Calculated properties

r2SCAN+rVV10 shifted to the HSE06 gap gives Rb₂NpBr₂Cl₄ [I4/mmm, no. 139] an optical absorption edge at 1 μm⁻¹ (direct transitions only) of 3.74 eV, a calculated absorption onset energy minus bandgap of 0.12 eV, an optical absorption edge at 10 μm⁻¹ (direct transitions only) of 4.94 eV, an optical absorption coefficient for vertical transitions at a wavelength of 589 nm of 0.00 per μm and an ideal solar cell efficiency for a 0.5 μm thick absorber with direct absorption only of 0.2 %. r2SCAN shifted to the HSE06 gap gives GaPaSnO₆ [P3̄1c, no. 163] an optical absorption edge at 1 μm⁻¹ (direct transitions only) of 4.89 eV, a calculated absorption onset energy minus bandgap of 0.18 eV, an optical absorption edge at 10 μm⁻¹ (direct transitions only) of 5.59 eV, an optical absorption coefficient for vertical transitions at a wavelength of 589 nm of 0.00 per μm and an ideal solar cell efficiency for a 0.5 μm thick absorber with direct absorption only of 0.0 %. r2SCAN shifted to the HSE06 gap predicts that Ba₂ZnSc(BO₃)₃ [P1̄, no. 2] has an optical absorption edge at 1 μm⁻¹ (direct transitions only) of 6.29 eV, a calculated absorption onset energy minus bandgap of 0.29 eV, an optical absorption edge at 10 μm⁻¹ (direct transitions only) of 6.56 eV, an optical absorption coefficient for vertical transitions at a wavelength of 589 nm of 0.00 per μm and an ideal solar cell efficiency for a 0.5 μm thick absorber with direct absorption only of 0.0 %. r2SCAN shifted to the HSE06 gap predicts that RbAuH3 [I4/mmm] has an optical absorption edge at 1 μm⁻¹ (direct transitions only) of 3.16 eV, a calculated absorption onset energy minus bandgap of 0.02 eV, an optical absorption edge at 10 μm⁻¹ (direct transitions only) of 3.20 eV, an optical absorption coefficient for vertical transitions at a wavelength of 589 nm of 0.00 per μm and an ideal solar cell efficiency for a 0.5 μm thick absorber with direct absorption only of 3.1 %.